formula	symmetry	functional	average volume per atom [A^3/atom]
Ba2AlGeSi2	P-6m2	DFT-PBEsol	26.0
HfTiH3	C2/m	DFT-r2SCAN	9.3